compound; system; method; remark; result
amorphous SiO2 with 4.1 F per nm²; "etch step (*O)SiF3 + Cl(g) → *O• + SiClF3(g) (Cl• breaking the last Si-O back bond, from the Si side; once the site has reacted with 2 HF), at a site where one Si atom starts bonded to F at 1.56, F at 1.57, F at 1.57, O at 1.60 Å, 1.45 nm² cell"; transition-state theory on r2SCAN+rVV10; "this method missed its lab check on barriers; one patch of a glass that a learned potential made; one site of one small amorphous model; semilocal DFT tends to lower or remove radicals' barriers; the products lie above the transition state; the surface is metastable, as it has a lower form"; "common logarithm of the elementary-step rate constant in s⁻¹ at 25 °C, referenced to the adsorbed state -10.8; common logarithm of the elementary-step rate constant in s⁻¹ at 250 °C, referenced to the adsorbed state -0.9; common logarithm of the elementary-step rate constant in s⁻¹ at 600 °C, referenced to the adsorbed state 4.4"
Si(100)-(2×1), with one H on each dimer atom; "reaction Si-H* + InMe2(dmp) → Si-InMe(dmp)* + CH4 (ligand exchange on a hydrogen-ended surface; dmp = 3-dimethylaminopropyl), 1.18 nm² cell"; transition-state theory on HSE06-D3(BJ)//r2SCAN+rVV10 with a ωB97M-V cluster correction; not checked against measurements; "decadic logarithm of the unimolecular rate constant (s⁻¹) for reaction of the adsorbed complex at 100 °C -8.2; decadic logarithm of the unimolecular rate constant (s⁻¹) for reaction of the adsorbed complex at 200 °C -3.7; decadic logarithm of the unimolecular rate constant (s⁻¹) for reaction of the adsorbed complex at 300 °C -0.8; decadic logarithm of the unimolecular rate constant (s⁻¹) for reaction of the adsorbed complex at 400 °C 1.2"
(0001) face of beta-Si3N4 carrying 6.0 NH2 and 6.0 NH groups per square nanometer; etch step (*N)2(*NH)SiH + HF(g) + H2O(g) → (*N)2(*NH)SiF + H2(g) + H2O(g) (HF replacing H, with H2O as the proton's relay), 1.50 nm² slab model; transition-state theory on HSE06-D3(BJ)//r2SCAN+rVV10 with a ωB97M-V cluster correction; "r2SCAN+rVV10 missed its lab check on barriers; a higher saddle may lie on the way"; "decadic logarithm of the barrier-crossing rate constant in s⁻¹ from the adsorbed state at 25 °C -25.1; decadic logarithm of the barrier-crossing rate constant in s⁻¹ from the adsorbed state at 250 °C -8.8; decadic logarithm of the barrier-crossing rate constant in s⁻¹ from the adsorbed state at 600 °C -0.2"
Si0.5Ge0.5(100) with OH-terminated Si and H-terminated Ge on every dimer, on alternate sides of the row; reaction O-H* + SiH3(NiPr2) → O-SiH3* + HNiPr2 (first ligand exchange), lateral cell area of 1.22 nm²; transition-state theory on rev-vdW-DF2//r2SCAN+rVV10; "r2SCAN+rVV10 missed its lab check on barriers; one random arrangement of the alloy"; "log k (base 10, s⁻¹) referenced to the adsorbed state, T = 100 °C 7.1; log k (base 10, s⁻¹) referenced to the adsorbed state, T = 200 °C 8.1; log k (base 10, s⁻¹) referenced to the adsorbed state, T = 300 °C 8.8; log k (base 10, s⁻¹) referenced to the adsorbed state, T = 400 °C 9.3"
Ge(100)-2×1 covered by SH and H (one each per dimer), same-side SH arrangement along the dimer row; reaction S-H* + InMe3 → S-InMe2* + CH4 (first ligand exchange), lateral cell area of 1.28 nm²; transition-state theory on ωB97M-V//r2SCAN+rVV10 with a CCSD(T) cluster correction; r2SCAN+rVV10 missed its lab check on barriers; "log k (base 10, s⁻¹) referenced to the adsorbed state, T = 300 °C 5.9; log k (base 10, s⁻¹) referenced to the adsorbed state, T = 400 °C 6.9"